DFT results

## Fe11Si5 [Pm-3m]
r²SCAN results
⟨V<sub>Bader</sub>⟩(Fe): 10.4 Å³
⟨V<sub>Bader</sub>⟩(Si): 11.0 Å³

## Cu<sub>2</sub>CoSe<sub>4</sub> [Imma, no. 74]
r²SCAN results
atomic volume: 18 Å³ per atom